orthorhombic bismuth manganite | r2SCAN+U | nearest-neighbour bond length d(Mn–O) 1.93 Å | nearest-neighbour bond length d(Bi–O) 2.31 Å
cubic Ba2BiScO6 in No. 225, holes | HSE06 with spin–orbit coupling | highest power factor normalised by the relaxation time at 300 K 34 ×10¹⁰ W/(m K² s) | highest power factor normalised by the relaxation time at 600 K 63 ×10¹⁰ W/(m K² s) | highest power factor normalised by the relaxation time at 900 K 79 ×10¹⁰ W/(m K² s)
LiAlO2(100)/Al(111) interface | r2SCAN+rVV10 | interfacial distance 2.28 Å
tetragonal CrPt2Au in No. 123 | r2SCAN with spin–orbit coupling | Cr orbital moment for magnetization along the c axis 0.063 Bohr magnetons